DFT results

clean m-ZrO2(-111), Zr atom (in C6H18N3Zr; bonded to 3 N, and to 3 O of the surface) of reacted Zr(NMe2)4 (split into C6H18N3Zr (on O and Zr) and C2H6N (on Zr)), areal coverage of 0.75 per square nanometer; HSE06 ΔSCF on r²SCAN+rVV10 geometries (remark: not checked against measurements; other products may be lower; less sure for a transition metal in a compound); core-level Zr 3d5/2 binding-energy shift (relative to Zr bonded to 4 N in gaseous Zr(NMe2)4) 0.96 eV
porous organosilicate glass (SiCOH) with a CH3:Si ratio of 2:3 (Si27C18O45H54 model), one CH4 molecule, bottleneck geometry for a single cell: centre to nearest atom of the empty glass 2.66 Å, shortest guest–glass separation H···H 2.25 Å; r²SCAN on r²SCAN+rVV10 geometries (remark: not checked against measurements; the glass is a bond-switching model; one of the path's saddles is unconfirmed, so the barrier may be too low); barrier to permeation (highest point of the easiest path through the glass, relative to the free gas) -0.02 eV; barrier to diffusion (highest point of the easiest path through the glass, relative to the lowest site) 0.08 eV
zinc-blende GaAs in F-43m, As on Ga's site next to interstitial H, charge -1, atom: As with 3 Ga at 2.41 Å and 1 As at 2.96 Å, 3.0 Å from the defect; r2SCAN; Bader charge of As (ground state) -0.61 e; change in the Bader charge of As (from the perfect crystal) 0.06 e
the first transition state in the aqueous cleavage of the Si-O bond of Si(OSiH3)2F-OSiH3 (a cluster model of SiO2) by water (helped by NH3), 3 further explicit waters, etchant at 1 mol/L, associative path; at this point: Si-O forms and H transfer; B3LYP-D4/C-PCM; Si-O distance (bond to the leaving group) 1.635 Å; magnitude of the imaginary frequency 138 cm-1; Si-O distance (forming bond) 2.387 Å; angle between the forming bond and the bond to the leaving group 82 degrees